Computed values

Calculations on Mn (space group P63/mmc) with r²SCAN+rVV10 yield a density of states within about 0.4 eV of the Fermi level of 1.237 states/eV per atom.
With PBEsol, we obtain for Ti4CoPt3Si4 (space group Pm) a density of states within about 0.4 eV of the Fermi level of 0.573 states/eV per atom.
With PBEsol, we obtain for Sn2Ge3 (space group C2) a density of states within about 0.4 eV of the Fermi level of 0.064 states/eV per atom.
Calculations on Mg replacing Ti in CuNi2Ti (space group Pmmn) (1-in-8 replacement) with PBEsol yield a density of states within about 0.4 eV of the Fermi level of 0.581 states/eV per atom.
Calculations on AlIn3Ga2Te6 (space group Cm) with AM05 yield a density of states within about 0.4 eV of the Fermi level of 0.396 states/eV per atom.
With vdW-DF2, we obtain for TiIr2 (space group Fd-3m) a density of states within about 0.4 eV of the Fermi level of 1.280 states/eV per atom.
Calculations on Ni substituting for Pt in Mo5RuPtAl (space group Pmm2) (1 in 4) with r2SCAN yield a density of states within about 0.4 eV of the Fermi level of 0.597 states/eV per atom.
Calculations on a neutral Hf-on-In antisite (next to 4 Hf, 4 In and 4 Sc) in Sc2HfIn3 (space group P4/mmm) (24-atom cell) with r²SCAN+SOC yield a density of states within about 0.4 eV of the Fermi level of 0.819 states/eV per atom.